First-principles data

Q: What does r2SCAN give for In3AuAl3Ge2 [P-62m] (-1.2% biaxial strain in the (10-10) plane)?
A: The energy relative to the unstrained cell is 1.032 meV/atom and the mean in-plane stress, positive in tension is -0.876 GPa.

Task: estimate the GFN1-xTB (tight binding) result for In$_2$B$_6$N$_5$P$_3$ [P3m1].
Answer: theoretical band gap 0.00 eV

Q: What does optPBE-vdW give for W$_4$MoGe$_3$ [I4/mcm]?
A: The formation energy is 0.19 eV/atom.

Q: What does PBEsol give for Mn$_3$Pb [Pm$\bar{3}$m] (remark: not the ground state)?
A: The elastic constant C12 is 98.03 GPa, the elastic constant C44 is 96.19 GPa, the largest spin moment on one atom is 2.394 μB, the Poisson's ratio (Hill average) is 0.316, the longitudinal speed of sound in a polycrystal is 3.938 km/s and the transverse speed of sound in a polycrystal is 2.041 km/s.